First-principles data

r2SCAN+rVV10 run on tritantalum pentanitride (Ta₃N₅) (space group Cmcm) finished: density = 10.00 g/cm³, energy above competing phases = -71 meV/atom, cohesive energy = 7.44 eV/atom [measured: density 9.85 g/cm³]
r2SCAN+rVV10 run on LiBaBi (space group P63/mmc) finished: density = 5.92 g/cm³, energy above competing phases = -70 meV/atom, cohesive energy = 3.17 eV/atom
r2SCAN+rVV10 run on YCuS2 (space group Pnma) finished: density = 4.39 g/cm³, energy above competing phases = 19 meV/atom, cohesive energy = 5.27 eV/atom
DFT (PBE) run on B2 ScPt (space group Pm-3m) finished: density = 11.06 g/cm³, cohesive energy = 6.05 eV/atom, states at Fermi level = 0.63 per eV per atom
r2SCAN meta-GGA run on AlBe₃ScC₃ (space group P2₁/m) finished: density = 3.09 g/cm³, energy above competing phases = 55 meV/atom, cohesive energy = 5.63 eV/atom
r2SCAN meta-GGA run on Ga₂SrB₂O₇ (space group Cmcm) finished: density = 4.28 g/cm³, energy above competing phases = 5 meV/atom, cohesive energy = 5.88 eV/atom
r2SCAN+rVV10 run on AlBaSi (space group P-6m2) finished: density = 3.86 g/cm³, energy above competing phases = -35 meV/atom, cohesive energy = 4.08 eV/atom, states at Fermi level = 0.46 per eV per atom
r2SCAN meta-GGA run on RuRh₂TeS (space group P4mm) finished: density = 9.12 g/cm³, energy above competing phases = 174 meV/atom, cohesive energy = 4.70 eV/atom, states at Fermi level = 0.31 per eV per atom
r2SCAN+rVV10 run on Re₃Se₄Br (space group P2₁/c) finished: density = 7.97 g/cm³, energy above competing phases = -33 meV/atom, cohesive energy = 5.04 eV/atom
r2SCAN meta-GGA run on Au₄Os₆Hf₈K (space group P4/mmm) finished: density = 14.59 g/cm³, cohesive energy = 6.59 eV/atom, states at Fermi level = 0.284 per eV per atom
DFT (PBEsol) run on AlGaO₃ (space group Pna2₁) finished: density = 4.97 g/cm³
r2SCAN meta-GGA run on BaBr₂·2H₂O (space group C2/c) finished: density = 3.83 g/cm³, energy above competing phases = -7 meV/atom, cohesive energy = 3.76 eV/atom [measured: density 3.85 g/cm³ (297 K)]
r2SCAN meta-GGA run on SnZnPb₃Ge₄O₁₄ (space group P1) finished: density = 6.79 g/cm³, energy above competing phases = 14 meV/atom, cohesive energy = 4.67 eV/atom
r2SCAN+D4 run on ordered CuI₀.₅Cl₀.₅ (space group P4/nmm) finished: density = 5.38 g/cm³, energy above competing phases = 80 meV/atom
r2SCAN meta-GGA run on SnNi₄Sc (space group F-43m) finished: density = 8.29 g/cm³, energy above competing phases = -20 meV/atom, cohesive energy = 4.67 eV/atom, states at Fermi level = 0.72 per eV per atom
r2SCAN meta-GGA run on Cu₂LaRbSb₂ (space group P-3m1) finished: density = 5.81 g/cm³, energy above competing phases = 7 meV/atom, cohesive energy = 3.62 eV/atom, states at Fermi level = 0.16 per eV per atom
r2SCAN meta-GGA run on Mo₄BaAs₂ (space group Cmmm) finished: density = 7.96 g/cm³, cohesive energy = 4.64 eV/atom, states at Fermi level = 0.61 per eV per atom
r2SCAN meta-GGA run on Al₂AuTc (space group P4/mmm) finished: density = 9.97 g/cm³, energy above competing phases = -28 meV/atom, states at Fermi level = 0.21 per eV per atom
r2SCAN meta-GGA run on NpNCl (space group P4/nmm) finished: density = 9.02 g/cm³, cohesive energy = 5.50 eV/atom
r2SCAN+rVV10 run on Ba2Pt (space group Fm-3m) finished: density = 7.13 g/cm³, energy above competing phases = 7 meV/atom, cohesive energy = 4.19 eV/atom, states at Fermi level = 0.57 per eV per atom
r2SCAN meta-GGA run on neodymium orthoarsenate (NdAsO₄) (space group P6₂22) finished: density = 4.63 g/cm³, energy above competing phases = 60 meV/atom
r2SCAN+rVV10 run on TlIr₂P₂ (space group I4/mmm) finished: density = 10.91 g/cm³, energy above competing phases = 113 meV/atom, cohesive energy = 5.33 eV/atom, states at Fermi level = 0.18 per eV per atom
r2SCAN+rVV10 run on CuZr₂Sb₃ (space group P-4m2) finished: density = 7.72 g/cm³, energy above competing phases = 70 meV/atom, cohesive energy = 4.63 eV/atom, states at Fermi level = 0.46 per eV per atom
r2SCAN+rVV10 run on Pd3SnH (space group Pm-3m) finished: density = 11.06 g/cm³, energy above competing phases = 22 meV/atom, cohesive energy = 4.23 eV/atom, states at Fermi level = 0.56 per eV per atom